DFT results

cubic Au1 Mn1 Pd2 (Fm-3m, No. 225)
functional: r²SCAN
calculated band gap: 0.00 eV

Na3Li3Mn2(CO3)2(PO4)2 (P1)
functional: r2SCAN+U
enthalpy of formation: -2.27 eV atom⁻¹